First-principles data

At the r²SCAN+rVV10 level, the etch step *Ga + *OH + HCl(g) + H2O(g) → *Ga-Cl + H2O(g) + H2O(g) (HCl turning OH into H2O, with H2O as the proton's relay) on GaAs(110) with one OH on each top Ga and one H on each top As (surface area of 1.35 nm² per cell) (remark: the surface is metastable, as it has a lower form) shows a length of the Ga–Cl bond formed in the reaction, in the product geometry of 2.17 Å.